First-principles data

Crystal, Symmetry, System, Method, Remark, Isotropic ¹¹B hyperfine coupling a [MHz], Axial ¹¹B hyperfine coupling b (A∥ = a + 2b) [MHz]
BN, F-43m, "B on N's site, charge +3, spin 1/2, about C1 symmetry, nucleus: B with 4 N at 1.53 to 1.61 Å, 2.32 Å from the atom with the most spin", HSE06 hybrid DFT, this charge is never the stable one; in a test radical the isotropic part was over 25% off the all-electron value, 13.9, 1.47